First-principles data

DD-RSH-CAM gives N on As's site in Al2SbAs (P-4m2) (an ordered alloy) a nearest-neighbor N-Al distance (charge state 0) of 2.03 Å and a displacement of N from the lattice site in charge state 0 of 0.01 Å.